Computed values

wurtzite AlN in P63mc, Zr on Al's site next to a vacancy of Al, charge 0, spin 1, about Cs symmetry, nucleus: Al with 4 N at 1.87 to 1.89 Å, 1.87 Å from the atom with the most spin, mean of 2 alike, the higher in isotropic coupling's size of 2 such by r2SCAN on HSE06 geometries (remark: the isotropic part lacks core polarization) → isotropic ²⁷Al hyperfine coupling a -15.3 MHz, axial ²⁷Al hyperfine coupling b (A∥ = a + 2b) 0.44 MHz